Simulation summary

Crystal, Symmetry, Method, Mean atomic volume [Å³/atom]
tetragonal RuVTa2, P4/mmm, r2SCAN, 15.6
orthorhombic CuYbFrS3, Cmcm, r²SCAN+rVV10, 26.0